First-principles data

Manganese substituting for tantalum (site 2 of 2) in Ta₄SrO₁₁ (P6₃22) (substituted fraction x = 1/8) was studied in r2SCAN meta-GGA, where its net spin magnetisation per cell equals 2 Bohr magnetons and its largest on-site spin moment equals 1.961 Bohr magnetons.

A neutral native gallium interstitial in GaCr₃Zn₂Se₈ (R-3m) (28-atom supercell) was studied in r2SCAN+rVV10 (remark: not the ground state; doubtful: the moment doesn't fit the electron count, so bands are partly filled on this k-mesh), where its net spin magnetisation per cell equals 18.7 Bohr magnetons and its largest on-site spin moment equals 3.149 Bohr magnetons.

Within TASK, molybdenum substituting for silver in chalcopyrite InAgTe₂ (25% Mo doping) (remark: doubtful: the run may have ended in a false, metastable or unconverged electronic or spin state) is found to have a net spin magnetisation per cell of 1 Bohr magnetons and a largest on-site spin moment of 0.766 Bohr magnetons.

Within DFT (PBEsol), arsenic substituting for oxygen in WRb₃O₃F₃ (R3) (substituted fraction x = 1/9) is found to have a net spin magnetisation per cell of 1 Bohr magnetons and a largest on-site spin moment of 0.434 Bohr magnetons.

Zinc substituting for silicon (6-fold site) in benitoite-type BaSi₄O₉ (substituted fraction x = 1/8) was studied in PBEsol+U, where its net spin magnetisation per cell equals 1.998 Bohr magnetons and its largest on-site spin moment equals 0.194 Bohr magnetons.

Within PBE0, Ti substituting for V (site 1 of 3) in V3GaO8 (Cm) (11.1% Ti) is found to have a net spin magnetisation per cell of 5 Bohr magnetons and a largest on-site spin moment of 1.041 Bohr magnetons.

Tungsten substituting for silicon in HfSiO₄ (I4₁/amd) (substituted fraction x = 1/8) was studied in MS0, where its net spin magnetisation per cell equals 1.999 Bohr magnetons and its largest on-site spin moment equals 1.341 Bohr magnetons.

Tellurium substituting for indium in wurtzite InSb (5.56% Te doping) was studied in r2SCAN meta-GGA (remark: doubtful: the moment doesn't fit the electron count, so bands are partly filled on this k-mesh), where its net spin magnetisation per cell equals 0.750 Bohr magnetons and its largest on-site spin moment equals 0.207 Bohr magnetons.

Within DFT-LDA, a neutral bismuth-on-thallium antisite (site 1 of 2) in BiTl₂ScSe₄ (P2/m) (32-atom supercell) is found to have a net spin magnetisation per cell of 0.082 Bohr magnetons and a largest on-site spin moment of 0.030 Bohr magnetons.

Within rVV10, tellurium substituting for phosphorus in MgP₂H₁₀O₁₀ (P-1) (substituted fraction x = 1/4) is found to have a net spin magnetisation per cell of 1 Bohr magnetons and a largest on-site spin moment of 0.107 Bohr magnetons.

Within TM, strontium substituting for potassium in ordered K₀.₅Na₀.₅C (Pnma) (substituted fraction x = 1/8) is found to have a net spin magnetisation per cell of 0.994 Bohr magnetons and a largest on-site spin moment of 0.093 Bohr magnetons.

A neutral missing chlorine atom (4-fold site) in Pb₂CsCl₅ (Immm) (32-atom supercell) was studied in PBEsol+D3, where its net spin magnetisation per cell equals 1 Bohr magnetons and its largest on-site spin moment equals 0.369 Bohr magnetons.